Computed values

Compound  Space group  Functional  Hole mass (harmonic mean over directions) [m_e]
Mg5STe4  I-4m2  mBEEF  0.588